Computed values

| formula | space group | case | theory | remark | result |
|---|---|---|---|---|---|
| zirconium niobium gallium carbide ZrNbGaC | P-3m1, No. 164 | 0% unlike-species pairs, P3m1 ordering | r2SCAN | - | electronic DOS in a window of about ±0.4 eV centered on the Fermi energy 0.351 states/eV per atom; relative energy vs. the P-6m2 ordering with 33% heteroatomic pairs 17.10 meV/atom |
| IrPtRh4Ni2Al8 | Imm2, No. 44 | - | BEEF-vdW | - | electronic DOS in a window of about ±0.4 eV centered on the Fermi energy 0.457 states/eV per atom |
| Sr2YScAg4Zn4 | C2/m, No. 12 | shear strain of +2.25% between the [001] and [010] directions | r2SCAN | - | electronic DOS in a window of about ±0.4 eV centered on the Fermi energy 0.708 states/eV per atom; strain energy 0.669 meV/atom; shear component of the stress tensor 0.410 GPa |
| intermetallic KPb3 | R-3m, No. 166 | - | rSCAN | doubtful | electronic DOS in a window of about ±0.4 eV centered on the Fermi energy 0.491 states/eV per atom |
| tantalum digermanide | Pnma, No. 62 | under uniaxial strain of +1.5% in the [100] direction, other dimensions fixed | HISS | - | electronic DOS in a window of about ±0.4 eV centered on the Fermi energy 0.344 states/eV per atom |
| Ta3Co4Ge2Si2 | Immm, No. 71 | in the Zr3Co4Ge2Si2 lattice | BLYP | - | electronic DOS in a window of about ±0.4 eV centered on the Fermi energy 0.618 states/eV per atom |
| iron silver zinc oxide FeAg2ZnO4 | P2/m, No. 10 | collinear up-up-down state | AM05 | - | electronic DOS in a window of about ±0.4 eV centered on the Fermi energy 0.416 states/eV per atom; spin polarization around the Fermi energy -27.38 %; maximum site-projected spin moment 1.726 Bohr magnetons; energy difference E − E(ferromagnetic start) 3.609 meV per Fe atom |
| ruthenium cobalt silicide RuCo3Si8 | Cmmm, No. 65 | - | LDA (VWN) | - | electronic DOS in a window of about ±0.4 eV centered on the Fermi energy 0.413 states/eV per atom |
| U4B3C5 | Pmm2, No. 25 | +2.4% [100] uniaxial strain | rVV10+SOC | - | electronic DOS in a window of about ±0.4 eV centered on the Fermi energy 1.394 states/eV per atom |
| Ag2GeS3 | Imm2, No. 44 | - | PBEsol | - | electronic DOS in a window of about ±0.4 eV centered on the Fermi energy 0.137 states/eV per atom |
| tantalum niobium tungsten selenide Ta2NbWSe8 | Pmm2, No. 25 | - | HSE06 | - | electronic DOS in a window of about ±0.4 eV centered on the Fermi energy 0.375 states/eV per atom |
| intermetallic Fe4Pd4Pt5 | I4/m, No. 87 | in the Fe4Pd4Ni5 lattice | r2SCAN | - | electronic DOS in a window of about ±0.4 eV centered on the Fermi energy 0.619 states/eV per atom; spin polarization around the Fermi energy -33.19 %; maximum site-projected spin moment 3.110 Bohr magnetons |
| Ta5CoRu5Pt | Imm2 | +6.75% shear strain between [010] and [001] | vdW-DF | - | electronic DOS in a window of about ±0.4 eV centered on the Fermi energy 0.760 states/eV per atom |
| hafnium titanium bismuth arsenide Hf3TiBi2As2 | P-3m1, No. 164 | 0% unlike-species pairs, P-3m1 ordering | r2SCAN | - | electronic DOS in a window of about ±0.4 eV centered on the Fermi energy 0.348 states/eV per atom; total energy with respect to the P3m1-ordered phase 3.530 meV/atom |
| Pb3In2Zn2P4 | P-3m1 | on the lattice of Pb3Ag2Zn2P4 | PBEsol | - | electronic DOS in a window of about ±0.4 eV centered on the Fermi energy 0.237 states/eV per atom |
| intermetallic MgScCuZn | F-43m, No. 216 | - | PBEsol | - | electronic DOS in a window of about ±0.4 eV centered on the Fermi energy 0.528 states/eV per atom |